With DFT (r2SCAN), we obtain for monoclinic Ta2RhSi2 (space group C2/m) a states at the Fermi level per eV per atom of its element (Ta 5d) of 0.50, a states at the Fermi level per eV per atom of its element (Rh 4d) of 0.30 and a states at the Fermi level per eV per atom of its element (Si 3p) of 0.072.